{"compound": "Mg5SeTe4", "space_group": "I-4m2", "method": "MACE-MPA-0 (machine-learned potential)", "elastic constant C44 [GPa]": 17.74, "Poisson's ratio (Hill average)": 0.348, "longitudinal speed of sound in a polycrystal [km/s]": 3.938, "transverse speed of sound in a polycrystal [km/s]": 1.900, "elastic Debye temperature [K]": 198.9}
{"compound": "In2GaAlO6", "space_group": "No. 187", "method": "PBEsol+D3(BJ)", "remark": "doubtful: it includes the strain energy of another functional's geometry", "energy of formation [eV/atom]": -2.1}